Simulation summary

Ge(111) surface with each topmost Ge atom bonded to one H atom, etch step (*Ge)3Ge(NH2) + H2O(g) → (*Ge)2Ge(NH2)(OH) + *GeH (H2O breaking the Ge-Ge back bond), cell area 1.25 nm² by transition-state theory on rev-vdW-DF2//r2SCAN+rVV10 (remark: r2SCAN+rVV10 missed its lab check on barriers) -> common logarithm of the rate in s⁻¹ per empty site for crossing the barrier from the gas at 1 Torr and 25 °C -27.0, common logarithm of the rate in s⁻¹ per empty site for crossing the barrier from the gas at 1 Torr and 250 °C -14.7, common logarithm of the rate in s⁻¹ per empty site for crossing the barrier from the gas at 1 Torr and 600 °C -8.0, log₁₀[k(25 °C)/s⁻¹] for reaction from the adsorbed complex -22.7, log₁₀[k(250 °C)/s⁻¹] for reaction from the adsorbed complex -8.6, log₁₀[k(600 °C)/s⁻¹] for reaction from the adsorbed complex -1.0
fluorinated m-HfO₂(1̄11) with 18.3 F/nm², ligand transfer F* + SiFCl3 → Cl* + SiF2Cl2, which hands Cl to a top Hf atom (originally bonded to 5 F and 3 O), 1.31 nm² supercell by HSE06-D3(BJ)//r2SCAN+rVV10 (remark: not checked against measurements; the starting site has a lower form; the surface is metastable, as it has a lower form) -> energy of adsorption before the reaction step (negative if bound) -0.65 eV, reaction energy to the adsorbed products, referenced to the separated reactants, excluding desorption -0.21 eV, ΔE_rxn (separated reactants → separated products, lowest-energy surface configuration found) -0.18 eV
2H-MoS2 in P63/mmc, Mg on Mo's site by HSE -> acceptor ionization energy (0/−1) 0.18 eV
amorphous InZnO_x (In/Zn = 1/3), Zn atom (bonded to 4 O; 3.52 Å from the defect) (the lower in coupling of 2 such) at interstitial H (charge -1; as a hydroxyl; nearest metals Zn at 2.2 Å, Zn at 2.4 Å, Zn at 2.5 Å, Zn at 2.5 Å and Zn at 2.6 Å) by LAK on r2SCAN geometries (remark: such values missed their lab check; a learned potential made the glass; it may ionize in a larger cell; metals trap two of the electrons, and in HSE06 such forms are almost never as stable as charge +1) -> zinc-67 quadrupolar coupling C_Q -26.2 MHz
reaction Ir(EtCp)(chd)* → Ir(cyclo[CH2CHCHCHCHCH])(EtCp)* + H* on Ir(211) precovered with 1.6 (EtCp) per nm², 1.82 nm² cell, chd: 1,3-cyclohexadiene by harmonic transition-state theory on rev-vdW-DF2 (remark: this method missed its lab check on clean surfaces' barriers; may be too fast, as any rise to the separated fragments isn't counted) -> log10 of the reactive sticking probability at 300 °C, assuming no blocking by the layer 0.0
gas-phase ligand exchange Ta((CH3)3CN)(N(CH3)2)3 + Al(CH3)3 → Ta((CH3)3CN)(N(CH3)2)2(CH3) + Al(N(CH3)2)(CH3)2 by ωB97X-D3(BJ) -> length of the reacting Ta–N bond in the first reactant 2.00 Å, Mayer bond order of the reacting Ta-N bond in the first reactant 1.06, Hirshfeld stockholder charge of the first reactant's tantalum atom 0.67 e, separation between the Al and C atoms of the second reactant's reacting bond 1.96 Å, Mayer bond order (MBO) of the reactive Al–C bond in the second reactant 1.05, q_Hirshfeld(Al) in reactant 2 0.59 e
amorphous In-Ga-Zn oxide (In:Ga:Zn = 2:3:1), O atom (neighbours Zn at 1.91 Å (which has 4 O), In at 2.09 Å (5 O), In at 2.11 Å (5 O); 2.46 Å from the defect) at an O vacancy (charge 0; the missing O was bonded to 2 In and 1 Ga; nearest metals Ga at 1.5 Å, In at 1.7 Å, In at 2.5 Å, Ga at 2.8 Å and Zn at 3.1 Å), 1 eV broadening, energy scale calibrated to ZnO's measured peak by r2SCAN with a full core hole (remark: such values missed their lab check; a learned potential made the glass) -> O K-edge absorption onset at a cross section of 0.25 Mb 531.57 eV, centroid energy of the O K-edge absorption spectrum between 528 and 548 eV 538.34 eV, X-ray absorption peak energy E_p (O K edge, 1st of 5 peaks) 533.3 eV, O K-edge photoabsorption peak location (no. 2 of 5) 537.1 eV, O K-edge XANES peak position (peak 3 of 5) 539.7 eV, energy of the 4th of 5 peaks in the oxygen K-edge X-ray absorption spectrum 544.6 eV
Si2N2O in Cmc21, Sc on Si's site, charge +1, spin 1, about C1 symmetry, nucleus: N with 2 Si at 1.75 to 1.76 Å and 1 Sc at 2.17 Å, with the most spin by HSE -> net p-electron spin within the atom's projector augmented-wave sphere 0.512 electrons